First-principles data

HSE06 hybrid DFT gives Li on Mg's site next to Li on Mg's site in MgO (Fm-3m) (charge -1, spin 1/2, about C2v symmetry, nucleus: Mg with 6 O at 2.04 to 2.13 Å, 2.1 Å from the atom with the most spin, mean of 2 alike) (remark: HSE06, which gave the structure, may spread the hole too far; the isotropic part lacks core polarization) a ²⁵Mg principal hyperfine coupling constant of smallest magnitude of 2.77 MHz, a ²⁵Mg HFC principal component A_ii (middle in magnitude) of 4.53 MHz and a magnesium-25 hyperfine interaction along the principal axis of strongest coupling of 4.57 MHz.